We ran ωB97M-V//r2SCAN+rVV10 on the etch step (*N)2(*NH)Si(NH2) + HF(g) + NH3(g) → (*N)2SiF(NH2)···*NH2 + NH3(g) (HF adding across the Si-N back bond (to *NH), with NH3 as the proton's relay) on (0001) surface of β-Si3N4 with 6.0 NH2 nm⁻² and 6.0 NH nm⁻² (1.50 nm² cell) (remark: not checked against measurements) and found that its total co-adsorption energy of the two molecules in the initial state, negative for binding is -1.11 eV, its reaction energy from the separated reactants to the separated products is 0.33 eV, its ΔE_rxn (separated reactants → adsorbed products, before desorption) is 0.02 eV and its energy to desorb the gaseous product is 0.30 eV.

When the reaction Ru(dmpd)* + O* → Ru(CH3C(CH)CHC(CH2)CH3)* + OH* on Ru(0001) (dmpd: 2,4-dimethylpentadienyl) is calculated with r2SCAN+rVV10//rev-vdW-DF2 (remark: this method puts whole depositions too far uphill), the ΔrE for separately adsorbed species is 0.47 eV.